Calculated properties

gas-phase reaction AuMe3(PF3) → AuMe3 + PF3 / ωB97M-V//PBE0-D3(BJ) (remark: this method missed its lab check) / Gibbs free energy change of the reaction at 500 K and 1 bar 19 kJ/mol / Gibbs free energy change of the reaction at 700 K and 1 bar -16 kJ/mol
an O vacancy with added H near the interface of monoclinic HfO2(001) on amorphous SiO2, 0.6 Å into the amorphous SiO2 from interface 1 / r2SCAN meta-GGA (remark: one site in one model; the passivant doesn't stay bonded at the defect; a nearby site is lower; a lower state of another sort isn't counted; includes a wider rearrangement of the stack; not checked against measurements) / binding energy (positive if bound) relative to a free H atom (Fermi level at the VBM of monoclinic HfO2) 4.01 eV
α-cristobalite SiO2(101) with 4.9 single silanols per nm², reaction O-H* + Co(EtCp)2 → O-Co(EtCp)* + EtCpH (first ligand exchange), 1.63 nm² cell / RPBE//r2SCAN+rVV10 (remark: not checked against measurements; its electronic state is in doubt) / energy change on going from the separated reactants to the separated products 1.03 eV / overall reaction energy at the best site found, separated reactants to separated products 1.10 eV / desorption energy of the gaseous product -0.33 eV
cubic RuTi in Pm-3m, Hf_Ti center / PBEsol on r2SCAN geometries (remark: not checked against measurements) / solution energy of Hf relative to bulk Hf and bulk Ti 0.28 eV
free-standing rock-salt (Fm-3m) ZnO(100) slab with 8 cation layers, 2 by 2 cell, each surface having taken up 2 H₂O for every 36 Å² / r2SCAN on r2SCAN+rVV10 geometries (remark: the same calculation in r2SCAN+rVV10 missed its lab check) / surface energy γ (mean of both faces, relative to the crystal and free H2O at 0 K) 0.23 J m⁻² / integral adsorption energy per H₂O, starting from the uncovered film (negative for exothermic uptake) -0.666 eV
orthorhombic HfO₂ in Pca2₁, Al_Hf–Si_Hf complex, charge 0, spin 1/2, about C1 symmetry, nucleus: O with 1 Si at 1.67 Å and 2 Hf at 2.22 to 2.33 Å, 2.67 Å from the atom with the most spin / DD-PBE0 on HSE06 geometries (remark: a lower, rearranged state exists; the electron may be partly the host's own) / ¹⁷O isotropic hyperfine coupling constant -2.13 MHz / ¹⁷O dipolar hyperfine coupling T (A∥ = a_iso + 2T) -3.43 MHz / Voronoi spin population of the atom 0.017 electrons
reduced-density amorphous InGaZnO₄ (ρ = 4.75 g cm⁻³), In atom (neighbours O at 2.10, 2.20, 2.21 and 2.22 Å; nearest metal Ga at 3.07 Å; 3.54 Å from the defect) with the most spin in its sphere at interstitial H (charge 0; as a hydroxyl; nearest metals Ga at 2.4 Å, Zn at 2.6 Å, In at 2.7 Å, Ga at 3.2 Å and Zn at 3.2 Å) / r2SCAN meta-GGA (remark: not checked against measurements; a learned potential made the glass; it may ionize in a larger cell; this method's Ga and In couplings were 30 to 70% too small in two measured radicals; the isotropic part lacks core polarization) / a_iso(¹¹⁵In) 5851 MHz / smallest-magnitude eigenvalue of the In-115 hyperfine matrix 5765 MHz / principal ¹¹⁵In hyperfine coupling constant of intermediate magnitude 5768 MHz / largest-magnitude principal value of the ¹¹⁵In hyperfine tensor 6018 MHz
isolated Ru atom on Pt(111) precovered with 1/4 monolayer of C / RPBE (remark: the same calculation in r2SCAN+rVV10 missed its lab check on metal adatoms; the added element's arrangement is assumed) / energy change on adsorbing an isolated atom on the surface (negative if bound) -4.777 eV
interstitial H in amorphous In2O3 (in cells of 150 atoms), S3 (150-atom structural model) / HSE06 (relaxed in HSE06) + transition-state theory with r2SCAN prefactors (remark: a learned potential made the glass; the activation energy is too high, to judge by measurements on In-Ga-Zn oxides) / E_a of defect diffusion in charge state +1, 100–400 °C 1.12 eV / lg(D_0 / cm² s⁻¹), charge state +1, Arrhenius fit over 100–400 °C -2.3
4H-SiC in P6₃mc, Moᵢ center, 4H polytype, charge +1, spin 1/2, about C3v symmetry, nucleus: C with 4 Si at 1.88 Å, 5.08 Å from the atom with the most spin, mean of 3 alike / HSE06 hybrid DFT / smallest-magnitude principal value of the ¹³C hyperfine tensor 4.00 MHz / intermediate-magnitude principal value of the ¹³C hyperfine tensor 4.05 MHz / largest-magnitude principal value of the ¹³C hyperfine tensor 5.85 MHz / core polarisation term of the ¹³C isotropic HFCC -0.47 MHz
diamond(100)-(2×1), with one H on each dimer atom, etch step (*C)2(*CH)CH + HCl(g) → (*C)2CHCl + *CH2 (HCl breaking the C-C dimer bond), 1.01 nm² cell / r2SCAN+rVV10 (remark: the saddle covers only a later part of the step; so low a frequency is only rough) / lower bound on the imaginary frequency of the transition state 113 cm⁻¹
wurtzite AlN, Ru_Al center, -2 charge state, S = 3/2, near-C3v symmetry / PBEsol on HSE06 geometries / sum of Al atomic spin populations 0.30 electrons / sum of N atomic spin populations 0.67 electrons / sum of Ru atomic spin populations 2.03 electrons
a bilayer of SnSSe (S-Sn-Se from the bottom) on SnSSe (Se-Sn-S from the bottom) in AcB CaB stacking, sites lettered from the bottom, anions in capitals / rev-vdW-DF2 with spin-orbit coupling (remark: not checked against measurements) / Γ-point valence band edge referenced to the upper vacuum level -6.031 eV / projected weight of the highest-energy valence band state on layer 1 from the bottom 1 % / projected weight of the highest-energy valence band state on layer 2 from the bottom 99 % / conduction band minimum at M relative to the top vacuum level -5.423 eV / proportion of the conduction-band-edge state localised in layer 1 from the bottom 69 % / proportion of the conduction-band-edge state localised in layer 2 from the bottom 31 %
β-Si3N4(0001) with 6.0 NH2 and 6.0 NH per nm², band of the skeletal bend at Si bonded to C, N and two O (mixed with the skeletal bend at C bonded to two C and Si; skeletal bend at CH bonded to two C; the 2nd highest in wavenumber of 3 such; one mode per cell) at the reacting site after the step N-H* + SiPh(OMe)3 → N-SiPh(OMe)2* + MeOH, 1.5 nm² cell / r2SCAN+rVV10 (remark: not checked against measurements; the product may have lower forms; less sure, as it couples to atoms that were held) / surface-normal component of the infrared intensity per cell 37 km/mol
neutral Si–O bond hydrolysis in Si(OH)F₂–OSiH₃ (SiO₂ cluster model) in water, etchant at 1 mol/L, no additional explicit waters, associative path / ωB97M-V/C-PCM//B3LYP-D4 (remark: this method missed its lab check) / overall free-energy barrier ΔG‡ (25 °C, largest climb from the reactants or any earlier minimum) 121.3 kJ/mol / base-10 logarithm of the per-bond Eyring rate (s⁻¹) in neat water at 25 °C -8.5
Ga_i at the a-SiO₂/a-InGaZnO₄ interface (model no. 2), on the amorphous InGaZnO₄ side of interface 2 at 0.9 Å, 5 O neighbours in the +3 state and 3 O + 1 Si in the +1 state / TASK (remark: one site in one model; shallow levels aren't counted; includes a wider rearrangement of the stack) / most stable defect charge state with the Fermi energy at the amorphous InGaZnO₄ valence-band edge 3 e / defect charge state with the Fermi level at the conduction band edge of amorphous InGaZnO₄ 1 e
H_Ti in C49-TiSi₂(021) (Si termination, site depth 4.2 Å), axes a < c < b, H sits at the side of the vacancy, whose formation is included / rev-vdW-DF2 (remark: this method missed its lab check on pure metals; the real surface would probably be partly covered by its own adatoms) / substitution energy E_sub, H on Ti site, μ_H = ½ μ(H₂, gas), μ_Ti = μ(bulk Ti) 3.80 eV / ΔE_seg (this site minus the equivalent site at 4.5 Å depth) 0.12 eV
Si(100)-(2×1), with one Cl on each dimer atom, one impact of a neutral 25 eV Cl atom, incident along the normal, on a line that passes 1.91 Å from Si 1.2 Å below the top and 0.14 Å from Si 2.5 Å below the top, slab at 0 K, depths below the host's highest atom, negative above it / r2SCAN molecular dynamics (remark: one trajectory, not a mean) / instantaneous projectile kinetic energy (t = 545.4 fs) 0.09 eV
In-Ga-Zn oxide (amorphous, 2:3:1 metal atomic ratio), Ga atom (neighbours O at 1.80, 1.89 and 1.89 Å; nearest metal In at 2.85 Å; 2.37 Å from the defect) with the most spin in its sphere at an O vacancy holding one H (charge 0; as H on metal; the missing O was bonded to 2 In, 1 Ga and 1 Zn; nearest metals In at 2.0 Å, Zn at 2.2 Å, Ga at 2.4 Å, In at 2.9 Å and Ga at 3.5 Å) / LAK on r2SCAN geometries (remark: a learned potential made the glass; it may ionize in a larger cell; this form is never the stable one in HSE06) / s-projected atomic spin population (PAW sphere) 0.085 electrons / p-orbital spin population in the atom's PAW sphere 0.101 electrons / d component of the site-projected spin magnetisation (PAW sphere) 0.014 electrons
bimolecular gas-phase insertion step SiHCl + SiF₄ → SiHClFSiF₃ / PBE0-D3(BJ)//ωB97X-D3(BJ) / enthalpy of reaction at 298 K -170.6 kJ/mol
an intermediate of the gas-phase ligand exchange TaH2Cl3 + BH3 → TaH3Cl2 + BH2Cl, singlet, with both the old and the new bonds / ωB97X-D3(BJ) / length of the Ta–Cl bond that is cleaved in the reaction 2.60 angstrom / Mayer bond order for the tantalum–chlorine bond that undergoes cleavage in the reaction 0.45 / length of the B–H bond that is cleaved in the reaction 1.27 angstrom / Mayer bond order for the boron–hydrogen bond that undergoes cleavage in the reaction 0.64 / r(Ta–H) for the bond made in the reaction 2.02 angstrom / Mayer bond order (MBO) of the Ta–H bond created during the reaction 0.31
In-Ga-Zn oxide (amorphous, 2:1:1 metal atomic ratio), O atom (bonded to 2 Ga and 2 Zn; to 1 In and 2 Ga without the defect; 2.35 Å from the defect) at interstitial H (charge -1; as H on metal; nearest metals In at 1.8 Å, Ga at 1.9 Å, Ga at 2.7 Å, Ga at 3.2 Å and In at 3.2 Å) / LAK on r2SCAN geometries (remark: such values missed their lab check; a learned potential made the glass; the structure isn't a minimum in HSE06; usually not the lowest form at this charge; includes a lasting rearrangement of the glass) / C_Q(¹⁷O) -2.02 MHz
interstitial H near the SiO₂/GaN(1-100) interface, host a-SiO₂, depth from interface 1: 4.6 Å, bonded neighbors: 1 O at q = +1, 1 Si at q = -1 / HISS (remark: one site in one model; its depth differs with its charge; the same calculation in HSE06 missed its lab check) / effective U for charge state 0 -1.64 eV
aqueous complexation reaction [Cu(H₂O)₆]2+ + C₇H₆N₂ = [Cu(C₇H₆N₂)(H₂O)₅]2+ + H₂O, ligand, in any protonation state: benzimidazole / PBE0-D3(BJ)/SMD//B3LYP-D4 with 12 explicit outer waters (remark: the same calculation in ωB97M-V/SMD missed its lab check; the method's mean absolute error on like measurements is 3.3 log units) / log K for binding at 25 °C 5.6
reaction Mo(CH2CHCH2)Cp(CO)2* + O* → MoCp(CO)2* + CH2CH(CH2)O* on Mo(110) precovered with 9.1 O per nm², supercell area of 1.75 nm² / harmonic transition-state theory on r2SCAN+rVV10//rev-vdW-DF2 (remark: the same calculation in rev-vdW-DF2 missed its lab check on clean surfaces' barriers; the barrier may be too high, as the path starts above the reactants' lowest state; the layer rearranges into a higher form than its reference, and a lower one may exist; the barrier may be too low, as DFT didn't follow the whole path; DFT didn't follow the whole path; may be too fast, as any rise to the separated fragments isn't counted) / log10(k_f/s⁻¹) at 200 °C, per site at unit coverages -11.2 / log10(k_f/s⁻¹) at 300 °C, per site at unit coverages -7.1 / log10(k_f/s⁻¹) at 400 °C, per site at unit coverages -4.2
S diffusion along the coincidence interface of Mo(110) with Ti-terminated TiN(111), matched at 14:13 surface cells, rotated by 0.8°, TiN strained by 0.2% and -2.7% / r2SCAN meta-GGA (remark: this method missed its lab check; an idealized interface) / ΔE_seg (reference: most stable solute site in bulk Mo, negative = segregation favored) -1.47 eV
CH₂CNH adsorbed on the Al-terminated NiAl(100) surface / detailed balance with unit sticking on rev-vdW-DF2 (remark: this method missed its lab check on binding energies) / log10 of the thermal desorption rate constant k_des in s⁻¹ at 200 °C -16.9 / log10 of the thermal desorption rate constant k_des in s⁻¹ at 300 °C -10.8 / log10 of the thermal desorption rate constant k_des in s⁻¹ at 400 °C -6.5
pristine Si₀.₅Ge₀.₅(100) with buckled dimers in a p(2×2) arrangement, intact adsorbed HNMe2, 0.82 nm⁻² coverage / r2SCAN on r2SCAN+rVV10 geometries (remark: one random arrangement of the alloy) / vacuum-level shift upon adsorption (vs. the adsorbate-free surface) -0.94 eV
the aqueous oxidation of the Si-Ge bond of SiH2(GeH3)-GeH3 (a cluster model of SiGe) by H2O2, 4 further explicit waters, etchant at 1 mol/L, one-step oxidation / PBE0-D3(BJ)/SMD//B3LYP-D4 (remark: this method missed its lab check) / ΔG_RC relative to isolated reactants (T = 25 °C) 24.1 kJ/mol / G_TS − G_reactants (separated reactants) for forming Si-O and Ge-O, breaking Si-Ge and O-O and transferring 4 H, at 25 °C 112.8 kJ/mol / free energy of the product complex with respect to the isolated reactants at 25 °C -382.3 kJ/mol
gas-phase reaction Rh(iPr-amd)(chd) + NH3 → Rh(NH2)(chd) + HiPr-amd, chd: 1,3-cyclohexadiene, iPr-amd: N,N'-diisopropylacetamidinato / PBE0-D3(BJ) (remark: not checked against measurements) / reaction entropy ΔS_r (298 K, 1 bar) 54 J/(mol K)
bare Co(0001), Cl atom (in Cl3OW; bonded to W) of reacted WOCl4 (split into Cl3OW (on Co) and Cl (on Co)), coverage 1.19 per nm² / r2SCAN+rVV10 (remark: other products may be lower) / chlorine–tungsten bond length 2.30 angstrom / z − z(top heavy atom of the adsorbate-free surface) 3.8 angstrom
unsupported 6-cation-layer slab model of the rutile (P42/mnm) TiO₂ (110) surface, 2×1 cell, bare, 1 Al on Ti sites and 1 F on O sites per 38 Å² cell, dopants in the middle layers / one-shot HSE06 on r2SCAN+rVV10 orbitals and geometries (remark: not checked against measurements; one-shot gaps come out too wide in this compound; the k-mesh can miss a band edge) / electron affinity referenced to the higher of the slab's two vacuum levels 4.60 eV / electron affinity of the surface with the lower vacuum level 4.39 eV / calculated electronic band gap (counting any surface states) 3.78 eV